First-principles data

C16H20ClNO2 (P-1, no. 2)
functional: r²SCAN+rVV10
E above hull: 171 meV atom⁻¹
energy of cohesion: 4.74 eV/atom
density ρ: 1.43 g/cm3